Simulation summary

double perovskite TaLa2LiO6 was studied in DFT-HSE06, where its CBM effective mass equals 1.03 m0.
Within DFT (LDA), La2Se2HF (P-6m2, no. 187) is found to have a CBM effective mass of 0.35 m0.
Sr4Ba2N3H3 (C2/m, no. 12) ((010) biaxial strain, ε∥ = +1.5%, ε⊥ = 0) was studied in vdW-DF2, where its CBM effective mass equals 0.59 m0.
Within r2SCAN+D3(BJ), C28H24N2O4S4 (P-1, no. 2) (at a pressure of 1.5 GPa) is found to have a CBM effective mass of 1.75 m0.
Within DFT-PBEsol, RbLiPb2S3 (Cm) is found to have a CBM effective mass of 0.75 m0.
Within MS0, V2CaO6 (C2/m, no. 12) ([010] axis strained by -1.5%, remaining dimensions unchanged) (remark: doubtful) is found to have a CBM effective mass of 6.94 m0.
Within DFT (LDA), Al2Sr2O5 (Immm, no. 71) is found to have a CBM effective mass of 0.48 m0.
PbHfN2O8 (P-3) was studied in DFT-PBEsol (remark: doubtful), where its CBM effective mass equals 4.27 m0.
Within LMBJ, Mg2CaP2 (I4/mmm, no. 139) (remark: doubtful) is found to have a CBM effective mass of 0.33 m0.
Within DFT-PBEsol, anticotunnite Li2O (-1.5% [001] uniaxial strain) (remark: doubtful: the differences between the cells may be largely numerical noise or rounding) is found to have a CBM effective mass of 0.80 m0.
Within AM05, CdMg2As2O8 (P-1, no. 2) is found to have a CBM effective mass of 0.38 m0.
Within DFT-PBEsol, MoBaS4 (I4_1/a, no. 88) is found to have a CBM effective mass of 1.48 m0.
Within r2SCAN+D3(BJ), C3H3BrN2O3 (P2_1/m, no. 11) is found to have a CBM effective mass of 4.57 m0.
Sc2Se2S (R3m) was studied in rev-vdW-DF2, where its CBM effective mass equals 0.66 m0.
Within DFT-r2SCAN, GaAlS2Se (Cm, no. 8) (remark: doubtful) is found to have a CBM effective mass of 0.29 m0.
zinc-blende CdS (F-43m) was studied in DFT-r2SCAN, where its CBM effective mass equals 0.15 m0. When CdS (P63mc) is measured, the electron mass is 0.2 m_e (300 K).
TlK2PO4 (Imm2, no. 44) ((001) biaxial strain, ε∥ = +1.5%, ε⊥ = 0) was studied in r2SCAN+D3(BJ), where its CBM effective mass equals 0.96 m0.
C3H5N3O8 (Cmc2_1, no. 36) (at a pressure of 2 GPa) was studied in HSE06+D3(BJ) (remark: doubtful), where its CBM effective mass equals 5.82 m0.
alpha-AlAgO2 (+1.5% [11-20] uniaxial strain) was studied in DFT-PBEsol, where its CBM effective mass equals 0.50 m0.
Within r2SCAN+D3(BJ), C4Cl6Ge2O4Ru (P2_1/c, no. 14) (at a pressure of 3 GPa) (remark: doubtful) is found to have a CBM effective mass of 7.26 m0.
Within WC, Rb3CoH6 (Fm-3m) (+2.4% biaxial strain in the (111) plane) is found to have a CBM effective mass of 0.68 m0.
Within TASK, HgCdBeSe3 (Cm, no. 8) is found to have a CBM effective mass of 0.16 m0.
Al2GaBN4 (P2/m, no. 10) was studied in DFT-PBEsol, where its CBM effective mass equals 0.40 m0.
Within DFT-r2SCAN, alpha-quartz GeO2 is found to have a CBM effective mass of 0.41 m0.